Simulation summary

| Compound | System | Theory | E(HOMO) [eV] | E(LUMO) (may correspond to a diffuse state) [eV] | Solvation free energy (continuum model) [kJ/mol] | Dipole moment in the center-of-mass frame [D] |
|---|---|---|---|---|---|---|
| Ta(C2H4O2)(OH)4⁻ (aq) | distorted octahedral, singlet, ligand bound by 2 alcohol O; ligand, in any protonation state: ethylene glycol | ωB97M-V/SMD//B3LYP-D4 with no outer waters | -9.547 | 0.908 | -291.6 | 4.77 |